DFT results

With r2SCAN+rVV10, we obtain for lutetium- and fluorine-doped TiO2 anatase (1 Lu in place of titanium and 1 F in place of oxygen in 16 formula units) (lowest-energy ordering sampled, stress-free Pm structure) (remark: not checked against measurements) a ⟨Ti–X⟩ bond length of 1.942 Å, an effective coordination number (ECoN) of Ti of 5.9, a ⟨Lu–X⟩ bond length of 2.139 Å and an effective coordination number (ECoN) of Lu of 5.9.

With r2SCAN+rVV10, we obtain for a rutile cell of 16 TiO2 formula units in which 1 Nd and 1 Ta occupy Ti sites (lowest-energy configuration found, relaxed to zero stress, space group Cm) (remark: not checked against measurements; the rutile cell is partly reconstructed; the rutile cell can't hold a distortion that may lower it) a ⟨Ti–X⟩ bond length of 1.955 Å, a length of the shortest bond to any titanium atom of 1.821 Å, an effective coordination number (ECoN) of Ti of 5.8, a largest titanium shift from the ideal position of 0.17 Å, a ⟨Nd–X⟩ bond length of 2.283 Å and a length of the shortest bond to any neodymium atom of 2.219 Å.

With r2SCAN+rVV10, we obtain for TiO2 (anatase, 16 f.u.) with V on 1 of the Ti sites and N on 1 of the O sites (lowest-energy ordering sampled, stress-free Pm structure) (remark: not checked against measurements) a ⟨Ti–X⟩ bond length of 1.945 Å, a length of the shortest bond to any titanium atom of 1.823 Å, an effective coordination number (ECoN) of Ti of 5.9, a largest titanium shift from the ideal position of 0.14 Å, a ⟨V–X⟩ bond length of 1.828 Å and a length of the shortest bond to any vanadium atom of 1.642 Å.

Calculations on rutile TiO2 with 4 V for Ti and 1 Ti vacancy in 12 formula units (lowest arrangement found, stress-free, space group P1) with r2SCAN+rVV10 (remark: not checked against measurements; another form of the cell is lower in this method) yield a ⟨Ti–X⟩ bond length of 1.940 Å, a length of the shortest bond to any titanium atom of 1.779 Å, an effective coordination number (ECoN) of Ti of 5.7, a largest titanium shift from the ideal position of 0.22 Å, a ⟨V–X⟩ bond length of 1.771 Å and a length of the shortest bond to any vanadium atom of 1.622 Å.

With r2SCAN+rVV10, we obtain for TiO2:Ta,Li (α-PbO2 type, 3 Ta_Ti + 1 Li_Ti per 16 f.u.) (space group C2, fully optimized lattice, most stable atomic arrangement found) (remark: not checked against measurements; the α-PbO2-type cell's phonons weren't tested) a ⟨Ti–X⟩ bond length of 1.938 Å, an effective coordination number (ECoN) of Ti of 5.4, a ⟨Ta–X⟩ bond length of 1.968 Å, an effective coordination number (ECoN) of Ta of 5.7, a ⟨Li–X⟩ bond length of 2.065 Å and an effective coordination number (ECoN) of Li of 5.6.